* Y2Ni3IrGe4 (space group P-4m2): r²SCAN electrons per atom (filled shells, Y 4d) 2.2, band centre from the Fermi level (filled shells, Y 4d) -2.93 eV, electrons per atom (filled shells, Ni 3d) 8.9, band centre from the Fermi level (filled shells, Ni 3d) -2.34 eV, electrons per atom (filled shells, Ir 5d) 8.1, band centre from the Fermi level (filled shells, Ir 5d) -3.27 eV
* RbKCo2Br6 (space group C2/c, no. 15): r2SCAN+U+rVV10 electrons per atom (filled shells, Rb 4p) 6.0, band centre from the valence band top (filled shells, Rb 4p) -9.27 eV, electrons per atom (filled shells, K 3p) 6.0, band centre from the valence band top (filled shells, K 3p) -11.61 eV, electrons per atom (filled shells, Co 3d) 7.3, band centre from the valence band top (filled shells, Co 3d) -3.20 eV
* KCdAs (space group P4/nmm, no. 129): r2SCAN+rVV10 electrons per atom (filled shells, K 3p) 6.0, band centre from the valence band top (filled shells, K 3p) -14.74 eV, electrons per atom (filled shells, Cd 4d) 10, band centre from the valence band top (filled shells, Cd 4d) -8.79 eV, electrons per atom (filled shells, As 4s) 1.8, band centre from the valence band top (filled shells, As 4s) -10.25 eV
* Cu3V4Se8 (space group Cm): r²SCAN electrons per atom (filled shells, Cu 3d) 9.7, band centre from the Fermi level (filled shells, Cu 3d) -2.41 eV, electrons per atom (filled shells, V 3d) 3.7, band centre from the Fermi level (filled shells, V 3d) -1.81 eV, electrons per atom (filled shells, Se 4p) 4.7, band centre from the Fermi level (filled shells, Se 4p) -3.41 eV
* Ti2FeNiPt2Al2 (space group P-4m2, no. 115): r²SCAN electrons per atom (filled shells, Pt 5d) 8.9, band centre from the Fermi level (filled shells, Pt 5d) -4.75 eV, electrons per atom (filled shells, Al 3p) 2.6, band centre from the Fermi level (filled shells, Al 3p) -3.96 eV
* C8H18N2S (space group P-1, no. 2): r2SCAN+rVV10 electrons per atom (filled shells, S 3p) 2.8, band centre from the valence band top (filled shells, S 3p) -4.30 eV
* CaZrTaIr2 (space group I-4m2, no. 119): r²SCAN electrons per atom (filled shells, Zr 4d) 3.2, band centre from the Fermi level (filled shells, Zr 4d) -2.62 eV, electrons per atom (filled shells, Ta 5d) 4.0, band centre from the Fermi level (filled shells, Ta 5d) -2.46 eV, electrons per atom (filled shells, Ir 5d) 8.0, band centre from the Fermi level (filled shells, Ir 5d) -3.28 eV
* C12H12Cl4N2Pt (space group P-1, no. 2): r2SCAN+rVV10 electrons per atom (filled shells, C 2p) 2.6, band centre from the valence band top (filled shells, C 2p) -5.82 eV, electrons per atom (filled shells, Cl 3p) 5.5, band centre from the valence band top (filled shells, Cl 3p) -2.60 eV
* Sc3Ag4Ga2 (space group C2/m): r²SCAN electrons per atom (filled shells, Ga 4p) 2.9, band centre from the Fermi level (filled shells, Ga 4p) -2.53 eV
* Mn6Ge5 (space group C2/m, no. 12): r²SCAN electrons per atom (filled shells, Mn 3d) 5.7, band centre from the Fermi level (filled shells, Mn 3d) -2.86 eV, electrons per atom (filled shells, Ge 4s) 1.5, band centre from the Fermi level (filled shells, Ge 4s) -9.03 eV, electrons per atom (filled shells, Ge 4p) 3.1, band centre from the Fermi level (filled shells, Ge 4p) -3.62 eV
* InHf3N2 (space group P63/mmc, no. 194): r²SCAN electrons per atom (filled shells, N 2p) 4.1, band centre from the Fermi level (filled shells, N 2p) -5.60 eV
* LaPdSn4 (space group Cmcm, no. 63): r²SCAN electrons per atom (filled shells, La 5d) 2.2, band centre from the Fermi level (filled shells, La 5d) -2.54 eV, electrons per atom (filled shells, La 4f) 0.2, band centre from the Fermi level (filled shells, La 4f) -1.13 eV, electrons per atom (filled shells, Pd 4d) 9.3, band centre from the Fermi level (filled shells, Pd 4d) -3.66 eV
* K3Pr2PmO6 (space group C2/m): r²SCAN electrons per atom (filled shells, O 2p) 5.0, band centre from the valence band top (filled shells, O 2p) -0.87 eV
* La4RuZn2 (space group C2/m): r²SCAN electrons per atom (filled shells, La 5d) 2.4, band centre from the Fermi level (filled shells, La 5d) -1.48 eV, electrons per atom (filled shells, La 4f) 0.2, band centre from the Fermi level (filled shells, La 4f) -1.36 eV, electrons per atom (filled shells, Ru 4d) 7.3, band centre from the Fermi level (filled shells, Ru 4d) -2.10 eV
* HoTiGe (space group P4/nmm, no. 129): r²SCAN electrons per atom (filled shells, Ge 4p) 3.3, band centre from the Fermi level (filled shells, Ge 4p) -2.45 eV
* Ra2PtCmO6 (space group Fm-3m): r²SCAN electrons per atom (filled shells, Pt 5d) 7.4, band centre from the Fermi level (filled shells, Pt 5d) -4.18 eV, electrons per atom (filled shells, Cm 6d) 1.5, band centre from the Fermi level (filled shells, Cm 6d) -3.60 eV, electrons per atom (filled shells, Cm 5f) 7.0, band centre from the Fermi level (filled shells, Cm 5f) -1.51 eV
* La5In2Sn2 (space group Cmce, no. 64): r²SCAN electrons per atom (filled shells, In 5p) 2.2, band centre from the Fermi level (filled shells, In 5p) -0.91 eV, electrons per atom (filled shells, Sn 5s) 1.3, band centre from the Fermi level (filled shells, Sn 5s) -7.07 eV, electrons per atom (filled shells, Sn 5p) 2.9, band centre from the Fermi level (filled shells, Sn 5p) -1.76 eV
* Cs2TiSnO4 (space group Pmmn, no. 59): r²SCAN electrons per atom (filled shells, Sn 5p) 1.3, band centre from the valence band top (filled shells, Sn 5p) -2.62 eV, electrons per atom (filled shells, O 2p) 5.0, band centre from the valence band top (filled shells, O 2p) -2.24 eV
* BaNiRu2O8 (space group C2/m, no. 12): r2SCAN+U electrons per atom (filled shells, O 2p) 4.8, band centre from the valence band top (filled shells, O 2p) -4.16 eV
* Li4Fe3Nb2V3O16 (space group P1, no. 1): r2SCAN+U electrons per atom (filled shells, Fe 3d) 5.7, band centre from the valence band top (filled shells, Fe 3d) -6.90 eV, electrons per atom (filled shells, Nb 4d) 2.5, band centre from the valence band top (filled shells, Nb 4d) -5.61 eV, electrons per atom (filled shells, V 3d) 3.1, band centre from the valence band top (filled shells, V 3d) -2.54 eV
* ZrNiRhSi2 (space group I-4m2, no. 119): r²SCAN electrons per atom (filled shells, Si 3p) 3.0, band centre from the Fermi level (filled shells, Si 3p) -4.34 eV
* Sr2Au4Zn2Ga (space group I4/mmm, no. 139): r²SCAN electrons per atom (filled shells, Ga 4p) 3.1, band centre from the Fermi level (filled shells, Ga 4p) -2.92 eV
* FeIn2TiO6 (space group P1, no. 1): r2SCAN+U electrons per atom (filled shells, Fe 3d) 6.2, band centre from the valence band top (filled shells, Fe 3d) -3.36 eV, electrons per atom (filled shells, In 5s) 0.5, band centre from the valence band top (filled shells, In 5s) -6.56 eV, electrons per atom (filled shells, In 5p) 0.7, band centre from the valence band top (filled shells, In 5p) -4.96 eV
* La3CoGa3Si2 (space group P-62m): r²SCAN electrons per atom (filled shells, La 5d) 2.3, band centre from the Fermi level (filled shells, La 5d) -2.48 eV, electrons per atom (filled shells, La 4f) 0.2, band centre from the Fermi level (filled shells, La 4f) -1.70 eV, electrons per atom (filled shells, Co 3d) 7.8, band centre from the Fermi level (filled shells, Co 3d) -1.82 eV